| crystal | case | method | remark | desorption energy of the gas-phase product [eV] |
|---|---|---|---|---|
| α-cristobalite SiO₂ cut along the (101) plane and hydroxylated to 4.9 Q³ Si–OH groups per nm² | etch step (*CH2)(*O)2SiF + HF(g) + NH3(g) → (*CH2)(*O)SiF2 + *OH + NH3(g) (HF breaking the Si-O back bond, with NH3 as the proton's relay; CH2 in place of one of the site's O neighbours), in-plane cell area of 1.63 nm² | RPBE//r²SCAN+rVV10 | not checked against measurements; a better way to the gas may need less | 0.16 |